First-principles data

phonons at Γ and the response to a field (r2SCAN) predicts that ordered ZnSb₁.₅As₀.₅ in P2₁/c, monoclinic (temperature: 600, bands: hse06, carriers: holes, doping: 19) has an εs (AMSET input) of 15.5 and an effective PO phonon energy ħω_PO of 18 meV. phonons at Γ and the response to a field (r2SCAN+rVV10) gives CdIn₆As₄Se₄ in F-43m, cubic (temperature: 600, bands: hse06, carriers: holes, doping: 19) an εs (AMSET input) of 13.5 and an effective PO phonon energy ħω_PO of 24 meV. phonons at Γ and the response to a field (r2SCAN+rVV10) predicts that the silver zinc indium telluride AgZn₂InTe₄ in I-42m, tetragonal (temperature: 900, bands: hse06, carriers: electrons, doping: 19) has an εs (AMSET input) of 11.2 and an effective PO phonon energy ħω_PO of 22 meV. phonons at Γ and the response to a field (r2SCAN) gives Ag2HgSiTe4 in Pc (temperature: 600, bands: hse06, carriers: electrons, doping: 19) an εs (AMSET input) of 14.3 and an effective PO phonon energy ħω_PO of 10 meV. phonons at Γ and the response to a field (r2SCAN+rVV10) predicts that the bismuth indium telluride BiInTe in Pnma, orthorhombic (temperature: 600, bands: hse06, carriers: electrons, doping: 19) has an εs (AMSET input) of 16.9 and an effective PO phonon energy ħω_PO of 16 meV. phonons at Γ and the response to a field (r2SCAN+rVV10) predicts that Ba₃CaTe₂S₃ in P6₃/m, hexagonal (temperature: 600, bands: hse06, carriers: electrons, doping: 19) has an εs (AMSET input) of 12.8 and an effective PO phonon energy ħω_PO of 24 meV. phonons at Γ and the response to a field (r2SCAN+rVV10) predicts that the copper indium selenide CuIn₃Se₅ in P1, triclinic has an εs (AMSET input) of 11.8 and an effective PO phonon energy ħω_PO of 22 meV. phonons at Γ and the response to a field (r2SCAN) gives Sn5SeS4 in Ama2 (temperature: 600, bands: hse06, carriers: holes, doping: 19) an εs (AMSET input) of 33.1 and an effective PO phonon energy ħω_PO of 29 meV.